SiPh(OMe)3 adsorbed on Mo(110), with half a layer of O in threefold hollows (2×1), coverage 0.55 per nm², intact by rev-vdW-DF2 → shortest bond from adsorbate O to surface Mo 2.43 Å
HF on the (0001) face of α-quartz SiO2 with 9.7 F per nm², coverage 0.70 per nm², intact by r2SCAN+rVV10 → shortest hydrogen bond (F-H···F, from the adsorbate's H to the acceptor) 1.82 Å, largest change in F-H bond length on adsorption 0.007 Å
bare Cu(111) slab, tetrakis(dimethylamido)hafnium adsorbed on a full inhibitor layer of diethyl sulfide (bound by Et2S → C4H9S* + ½ H2; 2.7 per nm²), 1.48 nm² cell by transition-state theory on r2SCAN+rVV10 (remark: not checked against measurements; with estimated vibrations) → Arrhenius activation energy of molecular desorption (250 °C) 0.65 eV, log10 of the prefactor of molecular desorption in s⁻¹ (250 °C) 19.1, log10 of the rate constant of molecular desorption in s⁻¹ (150 °C) 11.4, log10 of the rate constant of molecular desorption in s⁻¹ (250 °C) 12.9
low-density a-InGaZnO4 (ρ = 5.53 g/cm³), Zn atom (neighbours O at 1.91, 1.93, 2.07 and 2.08 Å; nearest metal Ga at 2.81 Å; 3.98 Å from the defect) at interstitial H (charge 0; as H on metal; nearest metals Zn at 1.7 Å, In at 2.4 Å, Zn at 2.7 Å, Zn at 3.0 Å and Zn at 3.8 Å) by r2SCAN (remark: a learned potential made the glass; the structure isn't a minimum in HSE06; this form is never the stable one in HSE06) → net s spin on the atom (in its PAW sphere) 0.002 electrons, net p spin on the atom (in its PAW sphere) 0.003 electrons, net d spin on the atom (in its PAW sphere) 0.006 electrons
a free-standing (011) film of 8 cation layers cut from monoclinic (P21/c) HfO2, with 1 × (3 O replaced by 2 N) on each face per 37 Å² cell by HSE06 on r2SCAN+rVV10 geometries (remark: not checked against measurements) → surface energy (mean of both faces, relative to the crystal and free NH3 and H2O at 0 K) 3.6 J/m2, energy relative to the bulk monoclinic (P21/c) phase and free NH3 and H2O at 0 K 1047.5 meV per cation, energy change from the bare film (per 3 O replaced by 2 N, taking up NH3 and giving off H2O, negative if favorable) 4.635 eV, magnitude of the difference between its faces' vacuum levels 0.00 eV, change in ionisation energy from the bare film (from the bulk band edge, mean of both faces) -0.46 eV
CH3C(CH2)CHC(CH2)CH2 adsorbed on the Ru (10-15) facet by rev-vdW-DF2 → net Bader charge on the adsorbate -0.56 e, work function change on adsorption (one adsorbate per 1.35 nm²) -0.55 eV, highest harmonic wavenumber of the adsorbate 3109 cm-1
H/GaN(0001), reaction Mg(C5H5)2(g) + H* → MgC5H5* + C5H6(g) (exchange with a surface group; the molecule's C atom bonds to the surface group's H atom, and the rest of the molecule stays on the surface) at a surface Ga atom, H on three top atoms in four, 1.05 nm² cell by rev-vdW-DF2//r2SCAN+rVV10 (remark: not checked against measurements; other bonds change too) → adsorption energy before reaction (negative if bound) -0.91 eV, reaction energy (from the separated reactants to the separated products) 0.83 eV, reaction energy (from the separated reactants to the adsorbed products, before desorption) 0.16 eV, desorption energy of the gaseous product 0.67 eV
gaseous CH3C(CH2)NCH2, 10 Pa in 100 Pa of N2 by unimolecular rate theory on CCSD(T)//PBE0-D3(BJ) (remark: the same calculation in ωB97M-V missed its lab check on main-group rates; faster routes may be missing) → log10 of an upper bound on the total one-step unimolecular decomposition rate in s⁻¹ (100 °C) -30.1, log10 of an upper bound on the total one-step unimolecular decomposition rate in s⁻¹ (200 °C) -19.7, log10 of an upper bound on the total one-step unimolecular decomposition rate in s⁻¹ (300 °C) -12.9, log10 of an upper bound on the total one-step unimolecular decomposition rate in s⁻¹ (400 °C) -8.1, temperature at which an upper bound on the total one-step unimolecular decomposition rate reaches 0.01 s⁻¹ 600 °C
gas-phase reaction Cu(thd) → Cu + thd, thd: 2,2,6,6-tetramethyl-3,5-heptanedionato by r2SCAN-D4//PBE0-D3(BJ) (remark: not checked against measurements) → bond dissociation enthalpy at 298 K 346.7 kJ/mol
decomposition of surface-bound SiH3SiH2SiH2 to surface-bound SiH2SiH2 and SiH3 on silicon-terminated Mo3Si(110) by rev-vdW-DF2 (remark: this method missed its lab check; an adsorbate has partly split) → activation barrier from the adsorbed reactant 0.21 eV
H/Si(110) (H-capped everywhere but the reacting site), band of the bend of SiH bonded to three Si (4 modes per cell) at the reacting site before the step BH3(g) → BH2* + H* (at two bonded surface atoms (bare Si and bare Si)), 1.3 nm² cell by rev-vdW-DF2 → harmonic wavenumber (intensity-weighted mean) 602 cm-1
S substitution for Si at the (114)[1-10] symmetric tilt GB in C11b-type WSi2, substituting for Si 0.2 Å from the boundary plane, one solute atom per 0.82 nm² by r2SCAN (remark: not checked against measurements) → segregation energy from a substitutional site in bulk WSi2 (negative if bound) -1.52 eV
an O vacancy in amorphous In-Ga-Zn oxide (In:Ga:Zn = 4:2:3), 168-atom sample no. 1 by HSE06 (remark: a learned potential made the glass; not checked against measurements) → long-range migration barrier from the deepest site (charge +2) 1.66 eV
bare Si(100), with buckled dimers (p(2×2)) versus amorphous HfO2 with 6.7 OH per nm², initial uptake of PCl3 with no inhibitor, precursor at 10 Pa by transition-state theory on optB88-vdW//r2SCAN+rVV10 (no better than guessing on published processes) (remark: r2SCAN+rVV10 missed its lab check on sticking probabilities; first steps on ideal surfaces, not a film's selectivity; one patch of a glass that a learned potential made; the limits are for a further step that takes 1 s or no time; this approach missed its lab check on selectivity; uptake on bare Si may be too high) → lower limit of log10 of the uptake rate on bare Si over that on HfO2 (400 °C) 2.3, lower limit of log10 of the uptake rate on bare Si over that on HfO2 (500 °C) 2.7, upper limit of log10 of the uptake rate on bare Si over that on HfO2 (400 °C) 3.5, upper limit of log10 of the uptake rate on bare Si over that on HfO2 (500 °C) 3.7
[Pt(C2H8N2)(H2O)2]2+ in water, square planar, singlet, ligand bound by 2 amine N; ligand, in any protonation state: ethylenediamine by B3LYP-D4/C-PCM with no outer waters → bond length from Pt to the ligand's amine N 2.029 Å, bond length from Pt to water 2.096 Å
α-Al2O3 (R-3c), F on O's site next to interstitial H, charge -2, atom: F with 2 Al at 1.71 to 1.83 Å and 1 O at 2.22 Å, part of the defect by HSE06 ΔSCF on r2SCAN geometries (remark: such values missed their lab check, which had only other elements) → core-level F 1s binding-energy shift (relative to F on O's site at charge +1) -3.51 eV